r2SCAN run on Ba2SrSiO5 in I4/mcm (remark: doubtful: the cell and its end members may not have kept one structure) finished: enthalpy of mixing ΔH_mix from the I4/mcm end members Ba3SiO5 and Sr3SiO5 = 60.96 meV atom⁻¹